First-principles data

| Formula | Symmetry | Functional | Result |
|---|---|---|---|
| Cu9(PO4)8 | P-1 | DFT-r2SCAN | magnetisation μ_0M 0.060 T; degree of spin polarisation at the Fermi energy 100 % |
| radium cobalt niobium oxide Ra3CoNb2O9 | P-3m1 | r2SCAN+U | calculated direct gap E_g^dir 2.97 eV; bandgap calculated with spin–orbit coupling (SOC) 2.84 eV |
| praseodymium cobalt boride PrCo2B2 | I4/mmm | DFT-r2SCAN | CIELAB lightness L* 76; CIELAB red-green coordinate a* -1; CIELAB yellow-blue coordinate b* 10; chroma in the CIE L*a*b* colour space 10 |
| CaSc2Rh3 intermetallic | P4/mmm | DFT-r2SCAN | reflectance at a wavelength of 450 nm 30 %; reflectance at a wavelength of 550 nm 50 %; reflectance at a wavelength of 633 nm 60 %; reflectance at a wavelength of 650 nm 61 % |